bare Al(111), surface Al atom (bonded to 6 Al, and to Cl of the adsorbate; 0.4 Å above the adsorbate-free surface's top heavy atom) beside adsorbed atomic Cl, coverage 0.91 per nm² | r2SCAN+rVV10 | bond length d(Al-Al): 2.86 Å | d(Al–Cl_ads): 2.19 Å